DFT results

r²SCAN predicts that MgPd<sub>6</sub>Sb<sub>2</sub> (space group C2/m, no. 12) has an unscreened free-carrier plasma energy ħω_p of 5.09 eV, a lowest principal unscreened plasma frequency of 4.46 eV, a negative of the ratio of the real to the imaginary part of the permittivity at 633 nm of 0.44, a solar absorptance of an opaque sample of 38 %, a fraction of daylight transmitted by a 10-nm-thick film of 36 % and a hyperbolic spectral bandwidth Δ(ħω) of 0.00 eV.

r²SCAN predicts that Sc<sub>2</sub>SiO<sub>5</sub> (scandium oxyorthosilicate) (space group I4<sub>1</sub>/amd, no. 141) has an average QTAIM atomic volume of Sc of 8.4 Å^3, an average QTAIM atomic volume of Si of 2.9 Å^3 and an average QTAIM atomic volume of O of 15.9 Å^3.

r2SCAN+rVV10 gives TiSbS4 (space group C2/m) a ħω_p of 2.86 eV, an rms Fermi velocity ⟨v_F²⟩^(1/2) of 4.48 ×10⁵ m/s, an interconnect figure of merit ρλ of 30.3 ×10⁻¹⁶ Ω m², a minimum unscreened plasma frequency of 0.96 eV, a largest intraband plasma frequency of 4.07 eV and an electrical resistivity times electron mean free path (ρ·λ) for transport along the best axis of 17.5 ×10⁻¹⁶ Ω m².

r²SCAN gives Ti<sub>6</sub>Nb<sub>5</sub>Pt (space group Immm, no. 71) an imaginary part of the interband dielectric function at 3 eV of 17 and an imaginary part of the interband dielectric function at 5 eV of 9.8.

r²SCAN predicts that Ca<sub>3</sub>ZnSi<sub>2</sub> (space group Pnma, no. 62) has a Ca 3d partial density of states at the Fermi level per eV per Ca atom of 0.30, a Zn 3d partial density of states at the Fermi level per eV per Zn atom of 0.009 and a Si 3p partial density of states at the Fermi level per eV per Si atom of 0.29.

r²SCAN predicts that Ni<sub>2</sub>IrGe (space group P4/mmm, no. 123) has a real part of the dielectric function at 633 nm of -3.5 and a dielectric loss factor ε″ at 633 nm wavelength of 35.

r²SCAN predicts that SrLa<sub>2</sub>Mg<sub>9</sub> (space group R-3m, no. 166) has a wavelength of the dip in reflectivity of 520 nm and a reflectivity at the dip of 62 %.

r²SCAN predicts that Ca<sub>2</sub>HfIr<sub>4</sub>Ge<sub>3</sub> (space group P-4m2, no. 115) has an average interband ε₂ between 800 and 2500 nm of 24.

r2SCAN+U+rVV10 shifted to the HSE06 gap gives CdMn<sub>2</sub>Cl<sub>6</sub> (space group C2/m, no. 12) an absorption threshold for vertical transitions at α = 1 μm⁻¹ of 5.72 eV, a theoretical absorption edge offset above E<sub>g</sub> of 1.03 eV, an absorption threshold for vertical transitions at α = 10 μm⁻¹ of 6.13 eV, an α<sub>dir</sub>(589 nm) of 0.00 per μm and a limiting efficiency of a 0.5-micrometre-thick solar cell based on the direct absorption spectrum of 0.0 %.

r2SCAN+rVV10 gives MgSe (space group I4/m) an effective mass of holes in the a–b plane of 2.9 m_e and a m<sub>h</sub>* along c of 0.86 m_e.

r2SCAN shifted to the HSE06 gap predicts that ordered AgBiSe<sub>0.5</sub>S<sub>1.5</sub> (space group Imm2, no. 44) has a refractive index at 589 nm for light polarized along a of 4.13, a n<sub>b</sub>(589 nm) of 3.81 and a refractive index along the c axis at 589 nm of 4.41.

r²SCAN predicts that Ti3Ir2Ge3 (space group P-62m) has a 4p orbital population per Ge atom (occupied states) of 3.0 and a normalized first moment of the occupied Ge 4p projected density of states about E<sub>F</sub> of -3.65 eV.

r2SCAN shifted to the HSE06 gap predicts that SnV<sub>4</sub>O<sub>12</sub> (space group C2, no. 5) has a long-wavelength index of refraction of 2.01, an electronic part of the relative permittivity (ε<sub>el</sub>) of 4.03, an optical constant n at 589 nm of 2.08, an optical anisotropy Δn in the long-wavelength limit of 0.089, an optical birefringence at 589 nm of 0.093 and a constringence of 21.

r²SCAN gives Ba<sub>2</sub>Pt<sub>4</sub>Ge<sub>3</sub>As (space group P-4m2, no. 115) an average QTAIM atomic volume of Ba of 23.5 Å^3, an average QTAIM atomic volume of Pt of 23.5 Å^3, an average QTAIM atomic volume of Ge of 16.8 Å^3 and an average QTAIM atomic volume of As of 18.3 Å^3.

r2SCAN+U+rVV10 shifted to the HSE06 gap gives Cr(BF<sub>4</sub>)<sub>2</sub> (space group C2/m, no. 12) a n<sub>b</sub>(589 nm) of 1.38, a refractive index at 589 nm in a direction 23° from the a axis of 1.40 and a n(589 nm) at 39° from c of 1.41.

r²SCAN predicts that CdZn<sub>2</sub>(PO<sub>4</sub>)<sub>2</sub> (space group P-1, no. 2) has a valence-band separation E<sub>v1</sub> − E<sub>v2</sub> of 0.22 eV.

r²SCAN gives Ba<sub>2</sub>NiCuIn<sub>6</sub> (space group R-3m, no. 166) an EFG V<sub>zz</sub> (Ba) of -5.60 ×10²¹ V/m², a η of the EFG at Ba of 0.00, an unsigned quadrupole coupling constant (QCC) of Ba of 32.0 MHz, a highest ν<sub>NQR</sub>(Ba) of 16.0 MHz, an EFG V<sub>zz</sub> (Ni) of -1.98 ×10²¹ V/m² and a η of the EFG at Ni of 0.00.

r2SCAN+U predicts that Ca2LaMoO6 (space group P21/c) has an electron effective mass of 1.30 m_e.

r²SCAN predicts that Sc<sub>3</sub>Mn<sub>2</sub>Co<sub>7</sub> (space group R-3m, no. 166) has a magnetisation μ<sub>0M</sub> of 1.09 T and an electron spin polarisation at ε<sub>F</sub> of -58 %.

r2SCAN shifted to the HSE06 gap predicts that Rb<sub>2</sub>CuV<sub>2</sub>O<sub>4</sub>(PO<sub>4</sub>)<sub>2</sub> (space group P2<sub>1</sub>/c, no. 14) has a n(589 nm) at 7° from c of 1.73, a n<sub>b</sub>(589 nm) of 1.77 and a refractive index at 589 nm nearly normal to the bc plane of 1.87.

r2SCAN+U+rVV10 gives InVCl4 (space group C2/c) a magnetisation μ<sub>0M</sub> of 0.15 T.

r2SCAN+SOC gives Li<sub>2</sub>AlBS<sub>4</sub> (space group I-4, no. 82) a spin splitting of the valence band of 0.00 meV, a VB spin-splitting coefficient α of 0.06 eV Å and a SOC-induced conduction-band spin splitting of 0.00 meV.

r2SCAN+rVV10 gives TlAuCl<sub>3</sub> (space group C2/m, no. 12) a ΔE<sub>hull</sub> of 25 meV/atom, a cohesive energy of 2.80 eV/atom, a ρ of 6.20 g/cm³ and a spin-orbit-corrected formation energy per atom of -0.737 eV/atom.

HSE gives KAg2NiCl8 (space group P-1) a theoretical E<sub>gap</sub> of 0.00 eV.